Computed values

Compound	Symmetry	Method	Lowest optical phonon at the zone centre (negative if imaginary) [cm⁻¹]
Sr4Zn2SbAsBi2	Cm	PET-OMAD-S (machine-learned potential)	34.54